First-principles data

formula  functional  remark  energy change on moving from the terrace to the foot of the step [eV]
a single Cu adatom at a B step (with a triangular microfacet), with Mg in every second site of its edge, of Cu(111)  DFT-PBEsol  the adatom is metastable, as it's lower once it enters or rearranges the surface; the added element's arrangement is assumed  -0.599
isolated Ir adatom at an Ru-alloyed A-type step edge on Ir(111) (Ru in alternate edge sites)  DFT-PBEsol  the added element's arrangement is assumed  -1.607
Mo/Mo(110), single adatom at a close-packed step with alternating Mo and W edge atoms  DFT-PBEsol  the added element's arrangement is assumed  -0.746
single Ru adatom at a B step of stepped Ru(0001) (triangular microfacet, every third step-edge site being Al)  DFT-PBEsol  functionals disagree on its spin; the added element's arrangement is assumed  -0.566